Computed values

Ta3NbC2 (space group P3m1) | PBEsol | bulk modulus K: 262 GPa
La4P3Se (space group Pm-3m) | PET-OMAD-S (machine-learned potential) | formation energy: -1.58 eV per atom